MACE-MPA-0 (machine-learned potential) run on Ir₉Pt (P6̄m2, no. 187) finished: ΔEf = 0.08 eV/atom